{"formula": "CuAu-ordered GaAlAs2", "sg": "P-4m2", "case": "interstitial Si, an ordered alloy", "xc": "DD-RSH-CAM", "nearest-neighbour distance dNN of Si (neighbour: Ga), charge -2 [angstrom]": 2.29}